the Sc-Ru compound ScRu2 in P63/mmc was studied in r2SCAN+rVV10, where its magnetic moment per atom equals 0.00 Bohr magnetons per atom.
Within r2SCAN+rVV10, Hf2N2S in P-3m1 is found to have a magnetic moment per atom of 0.00 Bohr magnetons per atom.
Rb2Li2ZrSe4 (rubidium lithium zirconium selenide) in C222 was studied in r2SCAN+rVV10, where its magnetic moment per atom equals 0.00 Bohr magnetons per atom.
Within r2SCAN+rVV10, BiTbCaSrO6 in P-1 (remark: 4f moments left out) is found to have a magnetic moment per atom of 0.00 Bohr magnetons per atom.
Within r²SCAN, the Ba-Mg-Au compound Ba5Mg4Au4 in C2/m (remark: the magnetic order is undecided) is found to have a magnetic moment per atom of 0.06 Bohr magnetons per atom.
Ag8Cd16Ga7AsS32 in Cm was studied in r2SCANh, where its magnetic moment per atom equals 0.00 Bohr magnetons per atom.
Within r²SCAN, the Ti-Ni-Zn compound TiNiZn2 in Fm-3m is found to have a magnetic moment per atom of 0.00 Bohr magnetons per atom.
NbW2O8 (niobium tungsten oxide) in P21/m was studied in r2SCAN+rVV10, where its magnetic moment per atom equals 0.00 Bohr magnetons per atom.